Compound & Functional & Longest intra-adsorbate C-C bond length [angstrom] & Hf–H bond distance in the adsorbate [angstrom] & Hf–N bond distance in the adsorbate [angstrom] \\
\hline
HfH(cyclo[CCHCHCHCH])(NH) adsorbed on Hf/N-terminated HfN(100) & rev-vdW-DF2 & 1.46 & 1.94 & 1.99 \\